DFT results

* amorphous InGaZnO4 (cooled at 3 K/ps), O atom (bonded to 1 Ga and 3 Zn; 3.46 Å from the defect) at an O vacancy holding one H (charge +1; as H on metal; the missing O was bonded to 2 In and 1 Zn; nearest metals Zn at 2.1 Å, In at 2.1 Å, In at 2.1 Å, Ga at 3.0 Å and Zn at 3.5 Å): r²SCAN (remark: not checked against measurements; a learned potential made the glass; without the cell's charged background, about 0.2 eV higher per unit of positive charge; with the core hole its sign may differ) initial-state O 1s core-level binding energy shift relative to the O average in the defect-free film 0.65 eV, initial-state O 1s core-level shift (CLS) from the same atom's binding energy in the pristine structure -0.06 eV